DFT results

MACE-MPA-0 (machine-learned potential) run on BaCaRuAlO6 (F-43m, #216) (remark: not the ground state; doubtful: the cell and its end members may not have kept one structure) finished: excess enthalpy over a mechanical mixture of Fm-3m Ba2RuAlO6 and Fm-3m Ca2RuAlO6 = 17.38 meV/atom